DFT results

α-Al2O3 (R-3c), interstitial Rh, charge 0, spin 1/2, about C1 symmetry, nucleus: O with 4 Al at 1.91 to 2.06 Å and 1 Rh at 2.26 Å, 2.26 Å from the atom with the most spin; HSE06 hybrid DFT; net p spin on the atom (in its PAW sphere): 0.040 electrons
sinoite (Si2N2O), B–B complex (B_Si–B_Si), charge -1, spin 1/2, about C1 symmetry, nucleus: O with 1 B at 1.46 Å and 1 Si at 1.61 Å, 2.47 Å from the atom with the most spin; HSE06 hybrid DFT; net p spin on the atom (in its PAW sphere): 0.024 electrons
monoclinic HfO2 (P21/c), Sc–Si complex (Sc_Hf–Si_Hf), charge -2, spin 1/2, about C1 symmetry, nucleus: O with 1 Si at 1.68 Å and 2 Hf at 2.11 to 2.19 Å, 1.68 Å from the atom with the most spin; HSE06 hybrid DFT; net p spin on the atom (in its PAW sphere): 0.036 electrons
β-Si3N4 (P63/m), C on Si's site next to Ti on Si's site, charge +1, spin 1/2, about C1 symmetry, nucleus: N with 2 Si at 1.72 Å and 1 Ti at 1.88 Å, 2.77 Å from the atom with the most spin; HSE06 hybrid DFT; net p spin on the atom (in its PAW sphere): 0.055 electrons
argutite (GeO2), Ga–Si complex (Ga_Ge–Si_Ge), charge +1, spin 1, about Cs symmetry, nucleus: O with 1 Si at 1.85 Å, 1 Ge at 2.07 Å and 1 Ga at 2.10 Å, 3.09 Å from the atom with the most spin; HSE06 hybrid DFT; net p spin on the atom (in its PAW sphere): 0.662 electrons
h-BN (P63/mmc), N–vacancy complex (N_B–V_B), at the measured lattice, charge -2, spin 1/2, about C1 symmetry, nucleus: N with 1 N at 1.42 Å and 2 B at 1.46 to 1.52 Å, 1.42 Å from the atom with the most spin; HSE06 hybrid DFT; net p spin on the atom (in its PAW sphere): 0.005 electrons
rutile TiO2, substitutional Pt on the Ti site (Pt_Ti), charge +2, spin 1, about C1 symmetry, nucleus: O with 3 Ti at 1.91 to 2.00 Å, 2.76 Å from the atom with the most spin; HSE06 hybrid DFT; net p spin on the atom (in its PAW sphere): 0.020 electrons
α-quartz SiO2 (P3221), S–Zr complex (S_O–Zr_Si), charge +3, spin 1/2, about C1 symmetry, nucleus: O with 1 S at 1.58 Å and 1 Si at 1.74 Å, 1.58 Å from the atom with the most spin; HSE06 hybrid DFT; net p spin on the atom (in its PAW sphere): 0.141 electrons
Al1 N1, substitutional Ru on the Al site (Ru_Al), charge 0, spin 1/2, about C1 symmetry, nucleus: N with 3 Al at 1.84 to 1.88 Å and 1 Ru at 2.02 Å, 2.02 Å from the atom with the most spin, the higher in isotropic coupling's size of 2 such; HSE06 hybrid DFT; net p spin on the atom (in its PAW sphere): 0.035 electrons
monoclinic ZrO2, substitutional Pt on the Zr site (Pt_Zr), charge -3, spin 1/2, about C1 symmetry, nucleus: O with 1 Pt at 2.03 Å and 3 Zr at 2.07 to 2.23 Å, 2.03 Å from the atom with the most spin; HSE06 hybrid DFT (remark: this charge is never the stable one); net p spin on the atom (in its PAW sphere): 0.005 electrons
tetragonal SrTiO3, substitutional Au on the Ti site (Au_Ti), charge 0, spin 1/2, about C1 symmetry, nucleus: O with 1 Ti at 1.83 Å, 1 Au at 2.15 Å and 3 Sr at 2.56 to 2.80 Å, 2.15 Å from the atom with the most spin; HSE06 hybrid DFT (remark: this charge is never the stable one; some of the distortion may be the host's own); net p spin on the atom (in its PAW sphere): 0.148 electrons
ordered Hf0.5Zr0.5O2 (Pc), F–F complex (F_O–F_O), polar orthorhombic phase, Hf and Zr in alternate (001) planes, charge -1, spin 1/2, on the O site with 1 Hf and 2 Zr at a mean 2.11 Å and the O site with 1 Hf and 2 Zr at a mean 2.11 Å, about C1 symmetry, nucleus: O with 2 Hf at 2.04 to 2.07 Å and 2 Zr at 2.18 to 2.83 Å, 2.18 Å from the atom with the most spin; HSE06 hybrid DFT (remark: this charge is never the stable one); net p spin on the atom (in its PAW sphere): 0.019 electrons